{"compound": "α-Al2O3(0001) slab with O exchanged for 2 Cl at a density of 5.1 per nm², starting from the clean surface", "system": "recoil ejection of AlCl2 from the surface, kick along the outward normal to the group AlCl2 as a whole, which has 2 Al-Cl bonds to the surface and whose Al lies 1.59 Å below the highest atom, 1.37 nm² cell at 0 K", "method": "r2SCAN molecular dynamics", "remark": "not checked against measurements; may be off, as the trajectory didn't conserve energy well; the threshold for a recoil of one of its atoms alone could be quite different", "threshold energy for recoil ejection of Al in the form of AlCl3 [eV]": 4.14}